First-principles data

Nb3MnP4 (P63/mmc)
functional: r2SCAN+rVV10
atomic volume: 15.9 Å^3/atom